Computed values

compound, space group, functional, result
Ag4GaZn2, #65, DFT (r2SCAN), n(Ag 4d) per atom summed over filled states 9.8; occupied Ag 4d band center relative to the Fermi level -4.99 eV; n(Zn 3d) per atom summed over filled states 10; occupied Zn 3d band center relative to the Fermi level -7.70 eV; n(Ga 4s) per atom summed over filled states 1.5; occupied Ga 4s band center relative to the Fermi level -6.78 eV
FISTl4, #11, r2SCAN+rVV10, n(Tl 6s) per atom summed over filled states 1.8; centre of gravity of the occupied Tl 6s states with respect to the top of the valence band -4.56 eV; n(Tl 6p) per atom summed over filled states 0.8; centre of gravity of the occupied Tl 6p states with respect to the top of the valence band -3.27 eV; n(S 3p) per atom summed over filled states 4.6; centre of gravity of the occupied S 3p states with respect to the top of the valence band -1.74 eV
Cl3PdTl, #221, DFT (r2SCAN), n(Tl 6s) per atom summed over filled states 2.0; centre of gravity of the occupied Tl 6s states with respect to the top of the valence band -3.70 eV; n(Tl 6p) per atom summed over filled states 0.7; n(Pd 4d) per atom summed over filled states 8.7; centre of gravity of the occupied Pd 4d states with respect to the top of the valence band -2.39 eV; n(Cl 3p) per atom summed over filled states 5.4
LaSn, #65, DFT (r2SCAN), n(Sn 5p) per atom summed over filled states 2.7; occupied Sn 5p band center relative to the Fermi level -2.20 eV
BaF6NaSc, #163, DFT (r2SCAN), n(Ba 5p) per atom summed over filled states 5.9; centre of gravity of the occupied Ba 5p states with respect to the top of the valence band -8.10 eV; n(Sc 3d) per atom summed over filled states 1.0; centre of gravity of the occupied Sc 3d states with respect to the top of the valence band -1.53 eV; n(F 2p) per atom summed over filled states 5.7; centre of gravity of the occupied F 2p states with respect to the top of the valence band -0.84 eV
AuBa3In3, #12, DFT (r2SCAN), n(In 5p) per atom summed over filled states 2.7; occupied In 5p band center relative to the Fermi level -1.48 eV
LaGdZn6Si3, P-6, DFT (r2SCAN), n(Gd 4f) per atom summed over filled states 7.1; occupied Gd 4f band center relative to the Fermi level -5.79 eV; n(Zn 3d) per atom summed over filled states 9.9; occupied Zn 3d band center relative to the Fermi level -8.09 eV; n(Si 3p) per atom summed over filled states 3.7; occupied Si 3p band center relative to the Fermi level -3.42 eV
CrNiO6Sb, #102, r2SCAN+U, n(Ni 3d) per atom summed over filled states 8.1; centre of gravity of the occupied Ni 3d states with respect to the top of the valence band -2.75 eV; n(Cr 3d) per atom summed over filled states 3.9; centre of gravity of the occupied Cr 3d states with respect to the top of the valence band -3.67 eV; n(Sb 5s) per atom summed over filled states 0.7; centre of gravity of the occupied Sb 5s states with respect to the top of the valence band -8.57 eV
MnNb3(PO4)6, P1, r2SCAN+U, n(O 2p) per atom summed over filled states 5.0; centre of gravity of the occupied O 2p states with respect to the top of the valence band -3.99 eV
B2SnTa3, #194, DFT (r2SCAN), n(Ta 5d) per atom summed over filled states 3.9; occupied Ta 5d band center relative to the Fermi level -3.26 eV; n(Sn 5s) per atom summed over filled states 1.4; occupied Sn 5s band center relative to the Fermi level -8.21 eV; n(Sn 5p) per atom summed over filled states 2.7; occupied Sn 5p band center relative to the Fermi level -3.91 eV
CCoHfRu2, #123, DFT (r2SCAN), n(C 2p) per atom summed over filled states 3.2; occupied C 2p band center relative to the Fermi level -6.08 eV
InSe4Sr2, #2, r2SCAN+rVV10, n(In 5s) per atom summed over filled states 1.0; centre of gravity of the occupied In 5s states with respect to the top of the valence band -6.20 eV; n(In 5p) per atom summed over filled states 1.7; n(Se 4p) per atom summed over filled states 4.9; centre of gravity of the occupied Se 4p states with respect to the top of the valence band -1.95 eV
Ga8InZn2, #8, DFT (r2SCAN), n(Ga 4s) per atom summed over filled states 1.2; occupied Ga 4s band center relative to the Fermi level -6.19 eV; n(Ga 4p) per atom summed over filled states 2.1; occupied Ga 4p band center relative to the Fermi level -3.93 eV
Na2GaAlO4, I-4, DFT (r2SCAN), n(Ga 4s) per atom summed over filled states 0.5; centre of gravity of the occupied Ga 4s states with respect to the top of the valence band -4.89 eV; n(Ga 4p) per atom summed over filled states 0.9; centre of gravity of the occupied Ga 4p states with respect to the top of the valence band -2.69 eV; n(Al 3p) per atom summed over filled states 0.7; centre of gravity of the occupied Al 3p states with respect to the top of the valence band -2.43 eV
AlIn2Sn3Y2, #47, DFT (r2SCAN), n(Y 4d) per atom summed over filled states 2.3; occupied Y 4d band center relative to the Fermi level -2.64 eV; n(In 5s) per atom summed over filled states 1.2; occupied In 5s band center relative to the Fermi level -5.51 eV; n(In 5p) per atom summed over filled states 2.0; occupied In 5p band center relative to the Fermi level -3.55 eV
ordered Cd0.5Zn0.5Se, #122, r2SCAN+rVV10, n(Cd 4d) per atom summed over filled states 10; centre of gravity of the occupied Cd 4d states with respect to the top of the valence band -7.96 eV; n(Zn 3d) per atom summed over filled states 10; centre of gravity of the occupied Zn 3d states with respect to the top of the valence band -6.32 eV; n(Se 4p) per atom summed over filled states 5.2; centre of gravity of the occupied Se 4p states with respect to the top of the valence band -2.27 eV
Ba8Rh3Se, #166, r2SCAN+rVV10, n(Ba 5p) per atom summed over filled states 6.0; occupied Ba 5p band center relative to the Fermi level -13.99 eV; n(Rh 4d) per atom summed over filled states 9.1; occupied Rh 4d band center relative to the Fermi level -1.70 eV; n(Se 4p) per atom summed over filled states 5.4; occupied Se 4p band center relative to the Fermi level -3.45 eV
C20H15NO3, #2, r2SCAN+rVV10, n(N 2p) per atom summed over filled states 3.6; centre of gravity of the occupied N 2p states with respect to the top of the valence band -4.27 eV
As2NiTi2, #194, DFT (r2SCAN), n(Ti 3d) per atom summed over filled states 3.0; occupied Ti 3d band center relative to the Fermi level -2.47 eV; n(Ni 3d) per atom summed over filled states 8.9; occupied Ni 3d band center relative to the Fermi level -2.62 eV; n(As 4s) per atom summed over filled states 1.6; occupied As 4s band center relative to the Fermi level -12.39 eV
B4Ir4Pu, #86, DFT (r2SCAN), n(B 2p) per atom summed over filled states 2.4; occupied B 2p band center relative to the Fermi level -5.39 eV
Mn6Sn6Tb, #191, DFT (r2SCAN), n(Sn 5p) per atom summed over filled states 3.0; occupied Sn 5p band center relative to the Fermi level -3.25 eV
Y3RhGa3, C2/m, DFT (r2SCAN), n(Ga 4p) per atom summed over filled states 2.4; occupied Ga 4p band center relative to the Fermi level -2.00 eV
AlNi12Sb3, #123, DFT (r2SCAN), n(Sb 5p) per atom summed over filled states 3.5; occupied Sb 5p band center relative to the Fermi level -5.58 eV
Hf11Ni4Zn9, #65, DFT (r2SCAN), n(Hf 5d) per atom summed over filled states 3.4; occupied Hf 5d band center relative to the Fermi level -2.24 eV; n(Ni 3d) per atom summed over filled states 8.8; occupied Ni 3d band center relative to the Fermi level -2.83 eV; n(Zn 3d) per atom summed over filled states 9.9; occupied Zn 3d band center relative to the Fermi level -7.31 eV